Within r2SCAN, a neutral Mn vacancy in NbMnGe [P-62m] (Mn-rich) is found to have a formation energy before relaxation of 1.63 eV and a total moment difference (final − initial) of 2.4 Bohr magnetons.

Within r2SCAN with HSE06 band edges, nitrogen on the zinc site (NZn) in N12 O1 P6 Zn4 [No. 217] is found to have a zero-phonon transition energy for electron capture by the q = 0 defect of 2.61 eV, a reorganization energy for electron capture by the q = 0 defect of 1.44 eV, a peak emission energy Eem for electron capture at charge 0 (if radiative) of 1.18 eV and an emission FWHM at room temperature for electron capture in charge state 0 of 0.75 eV.